Computed values

Task: estimate the r2SCAN+rVV10 result for MgMn4Sn (F-43m).
Answer: volume 13 Å³/atom

Task: estimate the r2SCAN+rVV10 result for Sn5PbAs6 (Cm, No. 8).
Answer: volume 28 Å³/atom

Q: What does HISS+SOC give for SrPbSO6 (P312, No. 149)?
A: The calculated band gap is 4.3 eV.

Task: estimate the PET-OMat-S (machine-learned potential) result for Ba2AuAs (R3m, No. 160).
Answer: bulk modulus 23 GPa